Simulation summary

Nb-W compound NbW<sub>4</sub> (space group C2/m, no. 12) by RPBE → E<sub>ads</sub>(H) from RPBE -0.85 eV, RPBE adsorption energy of OH -1.869 eV, RPBE ΔΔE_ads (H − OH) 1.02 eV